Computed values

| Compound | Symmetry | System | Method | Remark | Result |
|---|---|---|---|---|---|
| tetragonal CaAl₂Se₄ (100) | I422 | 7.4 Å slab | PBEsol | - | E_surf 0.18 J/m^2 |
| monoclinic Y₂PtSi (001) | P2₁/m | 21.9 Å slab | HSEsol+SOC | - | vacuum work function 2.34 eV |
| trigonal Hf₂Zr₂TaS₁₀ | P3̄m1 | point defect Vac_S⁰ (site 1 of 5), 45 atoms per supercell | rVV10 | - | mean density of states in a window of roughly ±0.4 eV centred on E_F 0.358 states/eV per atom |
| NbRh | - | (001) slab, around 11 angstroms thick, outermost niobium swapped out for zirconium | BLYP | - | mean density of states in a window of roughly ±0.2 eV centred on E_F 0.858 states/eV per atom |
| monoclinic Hf₂Zr₂NbN₅ | C2 | point defect W_Zr (site 1 of 2), 1 in every 6 substituted | vdW-DF2 | - | mean density of states in a window of roughly ±0.4 eV centred on E_F 0.330 states/eV per atom |
| tetragonal Mn₂CoAl₃ | P4/mmm | point defect Vac_Co⁰, 24 atoms per supercell | PBEsol | - | mean density of states in a window of roughly ±0.4 eV centred on E_F 0.557 states/eV per atom; spin polarisation near the Fermi level -25.64 %; net spin magnetisation per cell 18.04 μB; largest local magnetic moment (spin contribution) 2.332 μB |
| monoclinic In₇N₃P₃As | Cm | point defect Pb_In (site 3 of 7), 1 in every 14 substituted | r2SCAN+SOC | doubtful: it includes the strain energy of another functional's geometry | substitution energy 1.79 eV |
| Pt4Cu3Al | C2/m | (100) surface, 7.9 Å film | r2SCAN | doubtful | mean density of states in a window of roughly ±0.2 eV centred on E_F 0.546 states/eV per atom |